Computed values

LAK on r2SCAN geometries predicts that an O atom (bonded to 3 Ga; 3.44 Å from the defect) at interstitial H (charge -1; as H on metal; nearest metals Ga at 1.5 Å, Ga at 2.6 Å, Ga at 2.6 Å, Ga at 2.7 Å and Ga at 3.4 Å) in amorphous Ga2O3 (remark: such values missed their lab check; a learned potential made the glass; usually not the lowest form at this charge) has a quadrupole coupling C_Q of ¹⁷O of 4.89 MHz.
PBEsol on r2SCAN geometries predicts that gallium incorporated on the nitrogen sublattice in TiAlN2 (I41/amd, tetragonal) (ordered alloy) (remark: not checked against measurements) has a solution energy (against bulk Ga and N2) of 9.31 eV.
optB88-vdW//rev-vdW-DF2 predicts that the reaction AlH* → Al* + H* on Al/Cu-terminated η2-CuAl(001) (axes b < c < a) (remark: the same calculation in rev-vdW-DF2 missed its lab check) has an activation barrier from the adsorbed reactant of 0.53 eV.
HSE06 on r2SCAN geometries gives an O atom (bonded to 1 In and 3 Zn; 3.81 Å from the defect) at an O vacancy holding one H (charge +1; as H on metal; the missing O was bonded to 2 In and 2 Zn; nearest metals Zn at 1.8 Å, In at 2.0 Å, In at 2.5 Å, Zn at 2.7 Å and In at 3.5 Å) in amorphous In-Ga-Zn oxide (In:Ga:Zn = 2:1:3) (remark: such values missed their lab check; a learned potential made the glass) a quadrupole coupling C_Q of ¹⁷O of 3.08 MHz.
harmonic transition-state theory on rev-vdW-DF2 predicts that HCHO(ads) → HCO(ads) + H(ads) on Ru(0001) with 0.6 nm⁻² of preadsorbed para-cymene (1.59 nm² cell, cymene: p-cymene) (remark: this method missed its lab check on clean surfaces' barriers; an adsorbed state may be short-lived) has a log10 of the backward rate constant in s⁻¹ (300 °C, per site at unit coverages) of 9.1.
rev-vdW-DF2 predicts that fluorine interstitial in the subsurface region of NiAl(100) (Al-terminated) (3 F adatoms per cell (4.5 nm⁻²), the most weakly bound one moved to its preferred subsurface site no deeper than 2.15 Å while the rest remain adsorbed) (remark: metastable, as a structure with another adatom moved lies lower) has a vibrational frequency of F in the fixed host (lowest of three modes) of 160 cm⁻¹, a vibrational frequency of F in the fixed host (middle of three modes) of 325 cm⁻¹ and a vibrational frequency of F in the fixed host (highest of three modes) of 356 cm⁻¹.
r2SCAN with a full core hole predicts that an O atom (neighbours Zn at 1.91 Å (which has 4 O), Zn at 1.96 Å (5 O), Zn at 1.99 Å (5 O), Zn at 2.00 Å (5 O)) in amorphous gallium zinc oxide with an atomic Ga:Zn ratio of 1:2 (defect-free, melt-quenched sample 3, broadened by 1 eV, energy scale aligned to the experimental peak of ZnO) (remark: such values missed their lab check; a learned potential made the glass) has an onset of the O K-edge absorption (where the cross-section reaches 0.25 Mb) of 532.25 eV, a centroid of the O K-edge absorption (over 528 to 548 eV) of 538.98 eV, a peak energy of the O K-edge absorption (1st of 3 peaks) of 535.1 eV, a peak energy of the O K-edge absorption (2nd of 3 peaks) of 544.3 eV and a peak energy of the O K-edge absorption (3rd of 3 peaks) of 546.9 eV.
LAK on r2SCAN geometries gives an O atom (bonded to 2 In and 2 Zn; 3.25 Å from the defect) at interstitial H (charge -1; as a hydroxyl; nearest metals In at 2.6 Å, Zn at 2.6 Å, In at 2.6 Å, In at 2.9 Å and Zn at 2.9 Å) in amorphous indium zinc oxide with an atomic In:Zn ratio of 1:1 (remark: such values missed their lab check; a learned potential made the glass; metals trap two of the electrons, and in HSE06 such forms are almost never as stable as charge +1; includes a lasting rearrangement of the glass) a quadrupole coupling C_Q of ¹⁷O of -2.56 MHz.
optB88-vdW//rev-vdW-DF2 gives the surface reaction TaBr5* + Si* ⟶ TaBr4* + SiBr* over Si-terminated TaSi2(10-12) with 11.8 nm⁻² of preadsorbed Si (1.53 nm² of surface per periodic cell) (remark: the same calculation in rev-vdW-DF2 missed its lab check on clean surfaces' barriers; the surface itself rearranges) an activation barrier from the separately adsorbed reactants of 0.69 eV.
r2SCAN+rVV10 predicts that the band of the in-plane vibration of H bonded to three Mo (mixed with the up-and-down vibration of H bonded to three Mo; the higher in wavenumber of 2 such; one mode per cell) at the reacting site after the step NH3 → NH2* + H* (NH3 dissociates at a bond to H) on O-covered Mo(110) (2×1, 0.5 ML, threefold hollows) (cell covering 1.1 square nanometres) (remark: such values missed their lab check in r2SCAN+rVV10; the product may have lower forms) has a harmonic wavenumber of 829 cm-1 and a harmonic wavenumber with D in place of H of 587 cm-1.
TASK predicts that an Se atom taking the place of an N dangling-bond atom backed by two Si and one Ga, near the interface of Si3N4 deposited on polar-face Al0.25Ga0.75N (within amorphous Si3N4, 1.3 Å from interface 1 (Al0.25Ga0.75N (0001), metal face, against Si3N4)) (remark: one site in one model; one charge is only metastable; the glass itself may hold the carrier; the same calculation in HSE06 missed its lab check) has a transition level above valence band of Al0.25Ga0.75N (+1/0) of 0.58 eV.
binary-encounter-Bethe (BEB) theory on G0W0 levels//ωB97X-D3(BJ) gives gaseous CHFBr2 (name: dibromofluoromethane) (remark: not checked against measurements) an electron-impact ionization rate coefficient (Maxwellian electrons, kT = 2 eV) of 2.6e-16 m³/s, an electron-impact ionization rate coefficient (Maxwellian electrons, kT = 3 eV) of 2.3e-15 m³/s, an electron-impact ionization rate coefficient (Maxwellian electrons, kT = 5 eV) of 1.6e-14 m³/s and an electron-impact ionization rate coefficient (Maxwellian electrons, kT = 10 eV) of 8e-14 m³/s.
r2SCAN+rVV10 on rescaled rev-vdW-DF2 geometries gives Pd substituting for one W atom at a depth of 1.2 Å in Si-terminated tetragonal WSi2(112) (remark: the same calculation in rev-vdW-DF2 missed its lab check on pure metals) a substitution energy (Pd taken from solid Pd, W returned to solid W) of 0.56 eV and a segregation energy (from the like site 5.1 Å deep, negative if this site is favored) of -0.90 eV.
LDA + Kubo-Greenwood on PBEsol geometries gives randomly distributed Zn_Al substitutional defects in CuAl2 (I4/mcm, tetragonal) (mean over directions with stationary atoms, defect-to-lattice-site ratio 6.2:100, or 9% of the aluminum positions) (remark: may be somewhat high, as the method gives the perfect crystal a resistivity too) a residual resistivity of 3.6 μΩ cm and a residual resistivity per defect concentration of 0.58 μΩ cm per % of sites.
r2SCAN on HSE06 geometries predicts that C on Si's site next to In on Si's site in diamond cubic Si (Fd-3m) (charge 0, spin 1/2, about Cs symmetry, nucleus: C with 3 Si at 1.94 to 1.95 Å and 1 In at 2.31 Å, part of the defect, 4.17 Å from the atom with the most spin) (remark: the cell is far too small for this state; in a test radical the isotropic part was over 25% off the all-electron value) has an isotropic ¹³C hyperfine coupling a of 1.27 MHz and an axial ¹³C hyperfine coupling b (A∥ = a + 2b) of 1.19 MHz.
HSE06 ΔSCF on r2SCAN+rVV10 geometries gives an O atom (bonded to 2 H, and to Hf of the surface; donating an H bond to F) of intact adsorbed H2O on amorphous HfO2 with 6.7 F atoms/nm² (coverage = 0.84/nm2) (remark: not checked against measurements; one small patch, and a learned potential made the glass; the surface is metastable, as it has a lower form; a bond of the surface opens) a core-level O 1s binding-energy shift (relative to O bonded to 2 H in gaseous H2O) of 0.22 eV.
HSE06 ΔSCF on r2SCAN+rVV10 geometries predicts that an F atom (in F5W; bonded to W) of the adsorbed product of the step O-H* + WF6 → O-WF5* + HF on OH-terminated 4H-SiC(0001) (one OH per surface Si atom) (coverage = 1.02/nm2) (remark: its lab check passed, but had no case like this; an idealized termination; the product may have lower forms; less sure, as electrons probably drifted into a level that the hole pulls down) has a core-level F 1s binding energy (from the vacuum level of the adsorbate-free surface, calibrated to one measured line) of 690.11 eV.
r2SCAN+rVV10 predicts that Ca-doped wurtzite Zn0.67Mg0.33O with Ca on 8.33% of cation sites (zero stress, one Zn28Mg16Ca4O48 SQS supercell, best unconstrained minimum-energy path found for switching 48 f.u.) has a volume per cation site (at the transition state) of 23.29 Å³, a c/a ratio (at the transition state) of 1.326 and a calculated band gap (at the transition state) of 2.22 eV.
PBE0-D3(BJ) on r2SCAN+rVV10 geometries predicts that the reaction Ge-O + CH3OH → Ge-OCH3 + H-O of one molecule with one Ge-O bond in amorphous GeO2 (at one 1.75 Å bond picked for a low transition state, with the attacked Ge bonded to 4 O, and the leaving O to 2 Ge at an angle of 113° to the bond) (remark: a learned potential made the glass; the attacked bond doesn't fully break) has a calculated gap of the cell at Γ (at the transition state) of 5.78 eV and a calculated gap of the cell at Γ (in the product) of 5.20 eV.
r²SCAN predicts that an O atom (bonded to 2 In and 2 Ga at 1.90 to 2.38 Å) in amorphous In-Ga oxide (In:Ga = 1:2) (defect-free, quenched sample 6) (remark: such values missed their lab check; a learned potential made the glass) has a quadrupole coupling C_Q of ¹⁷O of -2.30 MHz and a field-gradient asymmetry η of 0.17.
r²SCAN gives substitutional boron adjacent to a lithium interstitial defect in Ge (at the measured lattice, charge 0, C3v symmetry, local vibrational mode: the highest of 4, mainly a stretch of Ge-B) (remark: may depend on the cell's size and k-points) a share of the mode's kinetic energy (on the defect's B) of 0.91, a share of the mode's kinetic energy (on the defect's Li) of 0.04, a share of the mode's kinetic energy (on a Ge 2.15 Å from the defect's B) of 0.04 and an angle of the motion from a ⟨111⟩ direction (for the defect's B) of 0 degrees.
TASK predicts that a Si monovacancy near the interface between Si4O5N2 and Si(001) (0.6 Å deep in the Si from interface 2, site with 2 O and 2 Si bonds) (remark: one site in one model; one charge is only metastable; includes a wider rearrangement of the stack; its rebonding leaves an atom further out short of a bond; the same calculation in HSE06 missed its lab check) has a transition level above valence band of Si (+2/0) of -0.78 eV.
HISS predicts that a Si dangling bond (backed by two Si and one Ge, a model of the Pb1 centre) with added SH near the interface of SiO2 on Si0.75Ge0.25(001) strained to the silicon lattice (in the Si0.75Ge0.25, 1.0 Å away from interface 1) (remark: one site in one model; the site was built around H, so may be tight; a lower structure may be missing; the passivant also bonds to other atoms; its depth differs with its charge; not checked against measurements) has a passivation reaction energy (negative if exothermic) exchanging atoms with orthorhombic S8 and H2 molecules (Fermi level at mid-gap of Si0.75Ge0.25) of -1.03 eV and a passivation reaction energy (negative if exothermic) from H2S, releasing 1/2 H2 (Fermi level at mid-gap of Si0.75Ge0.25) of -0.53 eV.
r2SCAN with HSE06 band edges gives rhenium incorporated on the aluminum sublattice in GaAl7N8 (Cm, monoclinic) (ordered alloy, Wyckoff 4b, NN: 4 N, d_avg = 1.89 Å, growth limit of lowest defect formation energy, Δμ(Re) = 0 eV, Δμ(Al) = -2.23 eV vs. elements) (remark: not checked against measurements) a formation energy with Fermi level at valence band top (charge +2) of -0.67 eV, a formation energy with Fermi level at valence band top (charge +1) of 1.75 eV, a formation energy with Fermi level at valence band top (charge 0) of 5.01 eV, a formation energy with Fermi level at valence band top (charge -1) of 9.45 eV, a formation energy with Fermi level at valence band top (charge -2) of 14.35 eV and a formation energy with Fermi level in mid gap of 4.37 eV.